We ran DFT (PBEsol) on YZnIn5 in P4/mmm and found that its formation energy from the elements is -0.21 eV/atom.
When orthorhombic Ba3BrCl5 in Amm2 is calculated with HSE06 hybrid DFT (remark: doubtful: it includes the strain energy of another functional's geometry), the formation energy from the elements is -2.68 eV/atom.
When tetragonal GaCaP in P4/nmm is calculated with MS-B86bl, the formation energy from the elements is -0.70 eV/atom.
We ran vdW-DF2 on tetragonal CuAuPt4 in P4/mmm (remark: doubtful: it includes the strain energy of another functional's geometry) and found that its formation energy from the elements is 0.14 eV/atom.
When orthorhombic ZrTa2C3 in Immm is calculated with r2SCAN meta-GGA, the formation energy from the elements is -0.87 eV/atom.
We ran WC on orthorhombic Zn2MgBa in Amm2 and found that its formation energy from the elements is -0.05 eV/atom.
When tetragonal Fe4Y4BC3 in I4mm is calculated with r2SCAN meta-GGA, the formation energy from the elements is -0.18 eV/atom.
We ran HSE06 hybrid DFT on ScB3As4 in P-4m2 and found that its formation energy from the elements is -0.12 eV/atom.
When tetragonal AuRhTi4 in P4/mmm is calculated with WC, the formation energy from the elements is -0.50 eV/atom.
We ran SCAN+rVV10 on hexagonal HgCd2S3 in P63mc (remark: doubtful: it includes the strain energy of another functional's geometry) and found that its formation energy from the elements is -0.58 eV/atom.
When Sr2GaO3H in I4mm is calculated with DFT (PBEsol), the formation energy from the elements is -2.10 eV/atom.
We ran r2SCAN meta-GGA on orthorhombic NiRuW2 in Pmm2 and found that its formation energy from the elements is 0.10 eV/atom.
When tetragonal NbLu2PO8 in P-42m is calculated with MACE-MPA-0+D3(BJ) (machine-learned potential), the formation energy from the elements is -3.23 eV/atom.
When monoclinic TiZrMg2N4 in P2/m is calculated with DFT (PBEsol), the formation energy from the elements is -1.44 eV/atom.
We ran DFT (PBEsol) on orthorhombic CdCs2Te2 in Ibam and found that its formation energy from the elements is -0.90 eV/atom.
When rhombohedral SnZnCuBa in R3m is calculated with PBEsol+D3(BJ), the formation energy from the elements is -0.25 eV/atom.
When monoclinic Nb2SrS6 in C2/m is calculated with r2SCAN meta-GGA, the formation energy from the elements is -1.29 eV/atom.
When tetragonal ZnPdLaSi2 in I-4m2 is calculated with HSE06 hybrid DFT, the formation energy from the elements is -0.86 eV/atom.
When trigonal Ni3Ba2 in P-3m1 is calculated with MS2 (remark: doubtful: it includes the strain energy of another functional's geometry), the formation energy from the elements is 0.06 eV/atom.
We ran r2SCAN+D3(BJ) on Cd2Ga2S5 in P-3m1 and found that its formation energy from the elements is -0.84 eV/atom.
When trigonal MgSnTe2 in P3m1 is calculated with r2SCAN+rVV10, the formation energy from the elements is -0.50 eV/atom.
When tetragonal NiCu2W in I4/mmm is calculated with HSE06 hybrid DFT, the formation energy from the elements is 0.51 eV/atom.
We ran r2SCAN meta-GGA on orthorhombic AlIrRuTa in Pmmm and found that its formation energy from the elements is -0.70 eV/atom.
We ran MS2 on orthorhombic Al5Ge in Cmmm (remark: doubtful: it includes the strain energy of another functional's geometry) and found that its formation energy from the elements is 0.05 eV/atom.